DFT results

HSE06 predicts that interstitial Y in diamond cubic Si (Fd-3m) (charge +2, spin 1/2, about C3v symmetry, nucleus: Si with 4 Si at 2.33 to 2.54 Å and 1 Y at 2.87 Å, 2.87 Å from the atom with the most spin, mean of 3 alike) (remark: the isotropic part lacks core polarization) has an isotropic ²⁹Si hyperfine parameter A_iso of -6.97 MHz and a silicon-29 dipolar hyperfine coupling constant (A∥ − A_iso)/2 of -8.53 MHz.
HSE06 predicts that B-substituted wurtzite AlN (20.8% cation-site substitution) (zero external stress, random alloy modelled by one Al₃₈B₁₀N₄₈ SQS) (remark: not checked against measurements) has a lattice parameter a of 2.994 angstrom and a c lattice parameter of 4.803 angstrom.
LDA on PBEsol geometries predicts that vacancies created by randomly removing Al atoms in Al₃Li (Pm3̄m, No. 221) (5.8 defects per 100 lattice sites, i.e. 8% of the Al sublattice) has a N(E_F) of 0.35 states/(eV atom).
r2SCAN+rVV10 predicts that wurtzite Al0.75Sc0.25N with Ga on 8.33% of the cation sites ((0001) film at -1% biaxial strain, one quasi-random Al32Sc12Ga4N48 cell) has a unit-cell volume per cation site of 22.38 Å3, a c/a of 1.590, a mean wurtzite internal parameter u of 0.3851 and a (σ_xx + σ_yy)/2 with z along the plane normal, tensile positive of -3.6 GPa.
rev-vdW-DF2//r2SCAN+rVV10 gives the removal of one surface atom as SiF4(g) on 4H-SiC(0001), with one H on each top Si atom, after adsorbing 6.1 HF per nm² (A = 0.98 nm² per surface cell) (remark: not checked against measurements; a rebuilt layer, which a real surface needn't reach; an upper bound; on the hexagonally stacked one of this polytype's two terraces) a lowest removal energy found among the sites, with any ligands supplied by the surface of 3.27 eV.
r2SCAN with semicore states gives an In atom (bonded to 5 O at 2.12 to 2.34 Å) in amorphous indium gallium zinc oxide with an atomic ratio of In:Ga:Zn = 3:1:2 (quenched sample no. 7, free of defects) (remark: such values missed their lab check, which had only other elements; a learned potential made the glass) a C_Q(¹¹⁵In) of 143 MHz.
r2SCAN predicts that ordinary Zn–O bond in the vicinity of the interface of amorphous Al₂O₃ on amorphous InGaZn₄O₇ (0.2 Å into the amorphous Al2O3 from interface 1, total charge 0, reaction: among the atoms of Zn-O + HF, a step that breaks Zn-O, O-H, O-Al, Al-O, Al-O, Al-O, Al-O and F-H and forms Ga-O, O-Al, O-Al, O-Al, Al-O, Al-F, Al-O, Al-O, Al-O, Al-F, Al-O and O-H) (remark: one path at one site in one model; a more direct path may be much lower; an end point may not be fully relaxed; more than one step, with one saddle converged; the path dips below its start; not checked against measurements) has an activation energy of the forward reaction of 0.24 eV.
B2GP-PLYP-D3(BJ)//ωB97X-D3(BJ) predicts that the gas-phase electron–WHF₅ collision process yielding the WF₅⁺ fragment ion, a neutral H atom and 2 free electrons (remark: not checked against measurements) has a thermodynamic threshold (T = 0 K) of 10.94 eV.
r2SCAN-D4//ωB97X-D3(BJ) predicts that the gas-phase dissociative ionization e⁻ + HfCpCl → HfCl + Cp⁺ + 2 e⁻ (remark: not checked against measurements; a ground state's spin is unsure) has a thermodynamic threshold (T = 0 K) of 12.91 eV.
HISS gives interstitial W in wurtzite GaN (P63mc) (net spin 1 μB at charge +3 and 2 μB at charge +2, in a metastable form at charge +3) (remark: such values missed their lab check) a Franck–Condon shift d_FC in charge state +3, from the geometry of charge state +2 of 0.64 eV, a Huang–Rhys factor on the q = +3 potential energy surface, starting from the q = +2 structure of 15, a ħω_eff, charge state q = +3, along the +3/+2 configuration coordinate of 36 meV, a Franck–Condon shift d_FC in charge state +2, from the geometry of charge state +3 of 0.74 eV, a Huang–Rhys factor on the q = +2 potential energy surface, starting from the q = +3 structure of 18 and a ħω_eff, charge state q = +2, along the +3/+2 configuration coordinate of 37 meV.
r2SCAN predicts that a Ga atom (bonded to 5 O; 3.32 Å from the defect) at an O vacancy holding one H (charge -1; as H on metal; the missing O was bonded to 3 Ga; nearest metals Ga at 1.1 Å, Ga at 1.6 Å, Ga at 2.5 Å, Ga at 3.1 Å and Ga at 3.4 Å) in amorphous Ga2O3 (remark: such values missed their lab check; a learned potential made the glass; metals trap two of the electrons, and in HSE06 such forms are almost never as stable as charge +1) has a ⁷¹Ga quadrupole coupling C_Q (eQV_zz/h) of -14.8 MHz and a quadrupolar asymmetry parameter η_Q of 0.52.
r2SCAN gives interstitial Ti in zinc-blende CdS (F-43m) (remark: the spin is unsure; a lower state may be missing) an unpaired-electron count n_unp at a net charge of +4 of 0.0, an unpaired-electron count n_unp at a net charge of +3 of 1, an unpaired-electron count n_unp at a net charge of +2 of 2, a local magnetic moment on the Ti atom in charge state +3, within its PAW sphere of 0.88 μ_B and a local magnetic moment on the Ti atom in charge state +2, within its PAW sphere of 1.57 μ_B.
HISS predicts that nitrogen incorporated in place of oxygen in an amorphous oxide of In, Ga and Zn in the atomic ratio 5:1:6 (on the oxygen site formerly bound to zinc at 1.99 and 2.12 Å and to indium at 2.05 and 2.31 Å) (remark: a learned potential made the glass; not checked against measurements, and a related check on crystals missed; a single hole may be bound too weakly; one site in one model) has a (+/0) CTL below the CBM of 1.92 eV, a (0/-) CTL below the CBM of 0.23 eV, a (+/0) CTL above the VBM of 1.19 eV and a (0/-) CTL above the VBM of 2.88 eV.
r2SCAN-D4/SMD//B3LYP-D4 predicts that HF-induced Si–Si bond scission in the silicon model cluster SiHF₂–SiH₃ in the aqueous phase (3 extra explicit H2O, [etchant] = 1 M, associative pathway) (remark: this method missed its lab check; the change with temperature is unreliable) has a log10 of the reaction rate per bond in 1/s from the Eyring equation at 80 °C with 1 M etchant of 1.5.
PBEsol + defect scattering theory gives a Sᵢ center in W (Im3̄m, No. 229) (remark: spin-orbit coupling would change it) a residual resistivity per atomic percent in the dilute limit of 15.2 μΩ cm per at.%.
B2GP-PLYP-D3(BJ)//ωB97X-D3(BJ) gives the gas-phase DEA reaction AlH₂(NiPr₂) + e⁻ → AlH(NiPr₂)⁻ + H (remark: not checked against measurements) a thermodynamic threshold (T = 0 K) of 2.55 eV.